DFT results

optB88-vdW//rev-vdW-DF2 predicts that the surface reaction Ti(CH3CH(CH2)CH3)(CH3)Cl2(ads) + H(ads) → Ti(CH3)Cl2(ads) + CH3CH(CH3)CH3(ads) on aluminum-terminated Al3Ti(110) (remark: the same calculation in rev-vdW-DF2 missed its lab check) has an activation energy relative to the separately adsorbed reactants of 0.84 eV.

DFT (PBEsol) predicts that cluster of 4 Bi atoms on Mo(110) (lowest form found, unreacted with the surface) (remark: the same calculation in r2SCAN+rVV10 missed its lab check; a much lower form may have been missed) has an energy per atom to break the cluster up completely into isolated adatoms on the surface of -0.11 eV, an E_detach (one atom to an isolated adatom) of -0.19 eV, an average energy per atom needed to remove all atoms of the cluster from the surface to vacuum as free atoms of 4.53 eV and an E_frag (2 + 2 atoms, fragments adsorbed) of -0.26 eV.

r2SCAN + Landauer transport predicts that Si substituting for Sc at the Σ11 (113)[1-10] symmetric tilt grain boundary in L12 Al3Sc (0.9 solute atoms per nm²) (remark: this method missed its lab check on pure metals' clean boundaries; may not be converged) has a RA_doped − RA_clean of -0.3 fΩ m², a specific resistance of 1.44 fΩ m², an average electron reflection coefficient of 45.2 % and a Landauer conductance per unit area of 0.3135 ×10¹⁵ S/m².

DFT (LDA) gives Ca-doped rocksalt Al0.67Sc0.33N with 12.5% cation substitution and charge-compensating vacancies on 4.17% of the nitrogen sites (stress-free, one quasi-random Al26Sc16Ca6N46 cell) (remark: not checked against measurements) an a of 4.297 Å.

r2SCAN+rVV10 gives t-HfO2:Ba (P42/nmc) with 3.12% Ba on the cation sublattice and 1.56% charge-compensating V_O on the O sublattice (clamped to the polar phase's (001) plane at 0% biaxial strain, in its own lowest orientation, one quasi-random Hf31BaO63 cell) (remark: the tetragonal cell is distorted, and is tetragonal only on average) a mean Ba charge state from Bader partitioning, positive for electron loss of 1.54 e, a mean Hf charge state from Bader partitioning, positive for electron loss of 2.73 e and a mean O charge state from Bader partitioning, positive for electron loss of -1.37 e.

scalar-relativistic r2SCAN predicts that an isolated Co⁰–Ni⁰ atom pair (lowest electronic state found) has an energy of the highest occupied orbital at an internuclear distance of 2 Å of -3.43 eV.

CCSD(T)//ωB97X-D3(BJ) gives the gas-phase ion-pair formation e⁻ + Si(OH)(OtBu) → Si(OtBu)⁺ + OH⁻ + e⁻ (remark: not checked against measurements) a thermochemical threshold at 0 K of 9.41 eV.

DFT (r2SCAN) predicts that interstitial O in amorphous In-Ga-Zn oxide (In:Ga:Zn = 4:1:1) (charge -2, as an oxide ion, with O bonded to In at 2.01 Å, In at 2.03 Å, In at 2.22 Å) (remark: a learned potential made the glass) has a highest harmonic vibrational frequency of the defect atoms (host fixed) of 727 cm-1 and a net atomic charge of that O from Bader analysis of -1.28 e.

B3LYP-D4/C-PCM with 12 explicit outer waters predicts that aqueous [B(OH)3] (trigonal planar, singlet) has a mean B–O(hydroxo) distance of 1.372 Å, an average number of hydrogen bonds donated to outer-sphere water molecules of 3 and a ⟨n_HB⟩ accepted from outer-shell waters of 3.

ωB97M-V predicts that the gas-phase reaction V(OtBu)4 → V(OH)(OtBu)3 + Me2C=CH2 (remark: not checked against measurements) has an enthalpy of activation, ΔH‡, at T = 298 K for one step of 224.6 kJ/mol, a ΔG‡ (298 K, 1 bar), one step of 218 kJ/mol, a ΔG‡ (500 K, 1 bar), one step of 214 kJ/mol, a ΔG‡ (700 K, 1 bar), one step of 210 kJ/mol and a one-step entropy change on activation at 298 K and 1 bar of 21 J/(mol K).

LAK on r2SCAN geometries gives a Ga atom (bonded to 5 O; 3.97 Å from the defect) at an O vacancy holding two H (charge 0; as two H on metals; the missing O was bonded to 2 In and 1 Zn; nearest metals In at 2.0 Å, Zn at 2.3 Å, In at 2.4 Å, Ga at 2.8 Å and Ga at 3.4 Å) in a-In–Ga–Zn–O with cation ratio In:Ga:Zn = 3:2:1 (remark: such values missed their lab check; a learned potential made the glass) a C_Q (e²qQ/h) of ⁷¹Ga of 12.0 MHz.

DFT (PBEsol) gives a single Mo adatom on 4H-SiC(0001), with one H on each top Si atom (including any reaction with the surface) (remark: the same calculation in r2SCAN+rVV10 missed its lab check; it reacts with the surface, and a lower structure may well be missing) an adatom binding energy E_b, free-atom reference (positive = bound) of 2.61 eV.

HSE06 on r2SCAN+rVV10 geometries predicts that erbium-doped AlN, rocksalt phase, doping level 25% of cation sites (stress-free, one quasi-random Al36Er12N48 cell) (remark: this method missed its lab check; 4f levels left out) has a calculated bandgap (counting any defect levels) of 3.16 eV.

ωB97M-V/SMD//B3LYP-D4 with no outer waters gives [Ta(C4H3O6)(OH)3]- in aqueous media (distorted octahedral, singlet, ligand bound by 1 alcohol O and 2 carboxyl O, protonated at alcohol O; ligand, in any protonation state: L-tartrate) a HOMO eigenvalue of -9.784 eV, an E_LUMO (possibly a diffuse state) of 0.798 eV, a continuum solvation energy of -271.0 kJ/mol and a total dipole moment (COM origin) of 8.77 D.

transition-state theory on optB88-vdW//r2SCAN+rVV10 gives H2O adsorbed on a full inhibitor layer of bis(dimethylamino)dimethylsilane (bound by SiMe2(NMe2)2 + H* → SiC4H12N* + C2H7N; 2.0 per nm²) on β-phase Si3N4(0001) covered by 6.0 OH and 6.0 NH per nm² (1.50 nm² cell, gas at 10 Pa) (remark: r2SCAN+rVV10 missed its lab check on layers' densities and losses; the slab has a lower form) a log₁₀ of the equilibrium fractional surface coverage of the undissociated molecule at 250 °C, reactions excluded of -9.3.

HSE06 on r2SCAN geometries predicts that an In atom (bonded to 6 O; 3.30 Å from the defect) at interstitial H (charge +1; as a hydroxyl; nearest metals Zn at 2.5 Å, In at 2.6 Å, Ga at 2.7 Å, In at 2.8 Å and Zn at 2.9 Å) in a-In–Ga–Zn–O with cation ratio In:Ga:Zn = 1:1:4 (remark: such values missed their lab check, which had only other elements; a learned potential made the glass; the sign means little, as η is near 1) has a quadrupole coupling constant C_Q of ¹¹⁵In of 116 MHz.

hybrid DFT (HSE06) gives H(i) in diamond-cubic germanium (net spin 1 μB at charge 0 and 0 μB at charge -1, in a metastable form at charge 0) (remark: one charge is never the lowest (negative U); such energies were too low in their lab check) a vertical emission energy for radiative electron capture at charge state 0 of 0.60 eV and a vertical photoionisation energy for hole release from charge state 0 of 0.20 eV.

scalar-relativistic ωB97M-V predicts that an isolated pair of neutral P and Se atoms (lowest electronic state found, relative to the separate atoms) (remark: not checked against measurements) has an interaction energy at a separation of 0.5 Å of 1032.6 eV, an interaction energy at a separation of 0.6 Å of 577.9 eV, an interaction energy at a separation of 0.7 Å of 335.5 eV, an interaction energy at a separation of 0.8 Å of 208.0 eV, an interaction energy at a separation of 0.9 Å of 135.2 eV and an interaction energy at a separation of 1 Å of 89.62 eV.

r2SCAN+rVV10 with PBEsol's Born charges and ε∞ gives BaTiO3 with the perovskite structure ((111) film at -2% biaxial strain, space group R3m, pseudocubic axes a ≤ b ≤ c, single domain at 0 K and fixed strain) (remark: this method missed its lab check; functionals disagree over twofold along one direction; the cell is polar, so this may be a frozen ferroelectric's response) a smallest principal static dielectric constant ε_s,min of 44.5, an intermediate principal static dielectric constant of 71.7 and a max. principal static k-value of 71.9.

HSE06 on r2SCAN geometries gives an H atom (of a hydroxyl; nearest O at 1.021 and 1.58 Å; its O has Ga at 1.88 Å (which has 4 O), Zn at 2.28 Å (5 O), In at 2.31 Å (3 O)) at interstitial H (charge -1; as a hydroxyl; nearest metals Ga at 2.3 Å, Ga at 2.5 Å, Zn at 2.8 Å, In at 2.9 Å and In at 3.0 Å) in amorphous InGaZnO4 (remark: such values missed their lab check, which had only other elements; a learned potential made the glass; it may ionize in a larger cell; metals trap two of the electrons, and in HSE06 such forms are almost never as stable as charge +1; includes a lasting rearrangement of the glass) a NQCC C_Q for ²H of 0.149 MHz and a η (EFG) of 0.03.

r2SCAN-D4//ωB97X-D3(BJ) predicts that gaseous PH2(iPr) (name: isopropylphosphine) (remark: not checked against measurements) has a first adiabatic ionization energy of 8.46 eV.

r2SCAN ΔSCF gives an O atom (of a hydroxyl; neighbours Ga at 2.05 Å (which has 5 O), Ga at 2.20 Å (4 O), In at 2.40 Å (7 O); H at 0.984 Å; 0.98 Å from the defect) at interstitial H (charge -1; as a hydroxyl; nearest metals Ga at 2.5 Å, Ga at 2.6 Å, Ga at 2.6 Å, Ga at 2.6 Å and In at 2.6 Å) in amorphous In-Ga-Zn oxide (In:Ga:Zn = 1:2:1) (remark: a learned potential made the glass; metals trap two of the electrons, and in HSE06 such forms are almost never as stable as charge +1; without the cell's charged background, about 0.2 eV higher per unit of positive charge) a ΔE_B(O 1s) with respect to the pristine-film O average of 0.23 eV.

harmonic transition-state theory on rev-vdW-DF2 gives C2H2* decomposition to CHC* + H* over Mo/N-terminated β-Mo2N(001) (remark: this method missed its lab check on barriers) a lg(k_fwd/s⁻¹) at 200 °C of 10.4, a lg(k_fwd/s⁻¹) at 300 °C of 10.9, a lg(k_fwd/s⁻¹) at 400 °C of 11.2, a log10 of the reverse rate coefficient in s⁻¹ per surface site at 300 °C, for unit coverages of the reacting species of 8.0 and a log10 of the reactive uptake coefficient per gas-surface collision at T = 300 °C of 0.0.

hybrid DFT (HSE06) predicts that a nearest-neighbor F(O)–Sn(Si) pair in α-quartz silica (P3_221) (charge 0, spin 1/2, about C1 symmetry, nucleus: O with 1 Si at 1.59 Å and 1 Sn at 1.93 Å, 1.93 Å from the atom with the most spin) has a p-orbital spin population in the atom's PAW sphere of 0.085 electrons.

r2SCAN with semicore states predicts that an O atom (bonded to 4 In at 2.09 to 2.31 Å) in a-In-Zn-O (cation ratio In:Zn = 2:1) (defect-free, quenched sample 1) (remark: such values missed their lab check; a learned potential made the glass; the sign means little, as η is near 1) has a nuclear quadrupole coupling constant C_Q of ¹⁷O of 2.86 MHz.

harmonic transition-state theory on optB88-vdW//rev-vdW-DF2 gives the NiSi(010) surface step CH3CH2CH(ad) → CH3CH2C(ad) + H(ad) (Ni/Si-terminated, cell edges b < a < c) (remark: the same calculation in rev-vdW-DF2 missed its lab check on barriers) a lg(k_fwd/s⁻¹) at 200 °C of 4.6, a lg(k_fwd/s⁻¹) at 300 °C of 6.1, a lg(k_fwd/s⁻¹) at 400 °C of 7.1 and a log10 of the reverse rate coefficient in s⁻¹ per surface site at 300 °C, for unit coverages of the reacting species of 7.3.

DFT (PBEsol) predicts that a vanadium-for-Co substitution in fluorite-type cobalt disilicide (Fm-3m) (remark: not checked against measurements) has a P_min, lowest principal value of the elastic dipole tensor P_ij (P > 0 for expansion) of -0.7 eV, a second-largest principal component of the elastic dipole tensor (positive if the defect expands the lattice) of 12.9 eV and a highest principal component of the elastic dipole tensor, P_max (positive for expansion of the host) of 12.9 eV.

DFT (r2SCAN) predicts that an O atom (of a hydroxyl; neighbours Ga at 1.97 Å (which has 4 O), In at 2.32 Å (4 O), In at 2.41 Å (6 O); H at 1.006 Å; 1.01 Å from the defect) at interstitial H (charge -1; as a hydroxyl; nearest metals Ga at 2.4 Å, In at 2.4 Å, Ga at 2.4 Å, In at 2.7 Å and Ga at 2.7 Å) in a-In-Ga-O (cation ratio In:Ga = 2:1) (remark: such values missed their lab check; a learned potential made the glass; the structure isn't a minimum in HSE06; metals trap two of the electrons, and in HSE06 such forms are almost never as stable as charge +1) has a nuclear quadrupole coupling constant C_Q of ¹⁷O of -3.75 MHz and a η (EFG) of 0.72.

CCSD(T)//ωB97X-D3(BJ) predicts that the gas-phase reaction e + InF2(OH) → InF(OH) + F⁺ + 2e (remark: not checked against measurements) has a thermochemical threshold at 0 K of 21.86 eV.

ωB97X-D3(BJ) predicts that the product complex of the gas-phase ligand exchange B(CH3)3 + AlCl3 → BCl(CH3)2 + Al(CH3)Cl2 (singlet) has a ΔS with respect to the free reactants at 298 K and 1 bar of -138.3 J/(mol K) and a sum of Hirshfeld atomic charges Σq over the fragment from reactant 1 of 0.04 e.

r2SCAN-D4//ωB97X-D3(BJ) predicts that Rh(PF3)(g) + e⁻ → Rh(g) + PF3⁻(g) (remark: not checked against measurements; a ground state's spin is unsure; an atom's spin-orbit lowering may be too small) has a thermochemical threshold at 0 K of 2.50 eV.

DFT (r2SCAN) predicts that V_O in a-In-Zn-O (In:Zn = 1:5) (150-atom sample no. 4) (remark: a learned potential made the glass; not checked against measurements; the highest saddle's energy is only estimated) has a long-range migration enthalpy E_m from the ground-state site, q = +2 of 1.14 eV.